Q: What does LAK on r2SCAN geometries give for an In atom (with a share of the trapped electrons; neighbours O at 2.08, 2.11 and 2.21 Å; nearest metal Ga at 2.74 Å; 1.24 Å from the defect) at an O vacancy (charge 0; the missing O was bonded to 1 In, 2 Ga and 1 Zn; nearest metals In at 1.2 Å, Ga at 1.7 Å, Ga at 2.3 Å, Zn at 2.6 Å and In at 3.6 Å) in amorphous InGaZnO4 quenched at 270 K/ps (remark: such values missed their lab check, which had only other elements; a learned potential made the glass)?
A: The QCC C_Q for In-115 is 316 MHz and the quadrupole asymmetry parameter η is 0.49.